Crystal & Symmetry & System & Theory & Atomic volume [Å^3/atom] \\
\hline
CePtPO & P4/nmm & - & r²SCAN & 16 \\
ordered Mo0.5W0.5RuNi2Si5 & C2 & - & r²SCAN & 14 \\
Cd3Zn5S6Te2 & P3m1 & -0.8% biaxial strain in the (0001) plane & Stillinger-Weber (force field) & 24 \\
NiAg4 & I4/mmm & - & EAM (force field) & 16 \\